* zinc-blende aluminium phosphide in F-43m, W_{Al} center: hybrid DFT (HSE06) d_min(W–P), q = -1 2.34 Å, tungsten displacement from the lattice site in the -1 charge state 0.04 Å
* In4AsP3 in P-43m, W_{i} center, ordered alloy: DD-RSH-CAM d_min(W–P), q = +4 2.37 Å, d_min(W–P), q = +3 2.40 Å, d_min(W–P), q = +2 2.44 Å, d_min(W–P), q = +1 2.52 Å